The reaction O-H* + Ru(EtCp)2 → O-Ru(EtCp)* + EtCpH (Ru(EtCp)2 = bis(ethylcyclopentadienyl)ruthenium) at a full inhibitor layer of bis(dimethylamino)dimethylsilane (bound by SiMe2(NMe2)2 + H* → SiC4H12N* + C2H7N; 1.8 per nm²), less one molecule per cell, on a-Al2O3 with an OH site density of 7.2 sites/nm² (1.11 nm² surface unit cell) was studied in ωB97M-V//r2SCAN+rVV10 (remark: not checked against measurements; one patch of a glass that a learned potential made; the slab has a lower form), where its reaction energy before product desorption, relative to the separated reactants equals 0.53 eV and its reaction energy from the separated reactants to the separated products equals 1.37 eV.

Within r2SCAN+rVV10//rev-vdW-DF2, CH3C(O)CHC(CH2)O(ads) → CH3C(O)CHCCH2(ads) + O(ads) on IrAl(110) with mixed Al/Ir termination (remark: not checked against measurements) is found to have an energy change of the surface reaction, each species adsorbed on its own of 0.11 eV.

Within r2SCAN+rVV10//rev-vdW-DF2, the elementary step CHCHCHCHC* → CHCHCHC* + CH* on the Ru/Si-terminated (110) surface of RuSi in the CsCl structure type (remark: not checked against measurements; the surface itself rearranges) is found to have an energy change of the surface reaction, each species adsorbed on its own of 0.69 eV.

Within optB88-vdW//rev-vdW-DF2, the reaction CHNC(CH3)NC* + O* → CNC(CH3)NC* + OH* on Ni(111) (remark: not checked against measurements) is found to have an energy change of the surface reaction, each species adsorbed on its own of -0.52 eV.